According to r2SCAN, Ag3SF (space group R3, rhombohedral) has a band center of the strongest IR absorption of 226 1/cm, an integrated IR intensity (strongest peak) of 535 km/mol, a sum of infrared (IR) band intensities of 748 km/mol and a highest infrared-active longitudinal optical mode frequency of 303 1/cm.

At the HSE06 + SOC level, free holes in silicon diselenide (space group P21/c, monoclinic) shows a S (600 K, doping 1e+18 cm⁻³) of 769 uV/K, a S (600 K, doping 1e+19 cm⁻³) of 570 uV/K, a S (600 K, doping 1e+20 cm⁻³) of 372 uV/K and a S (600 K, doping 1e+21 cm⁻³) of 173 uV/K.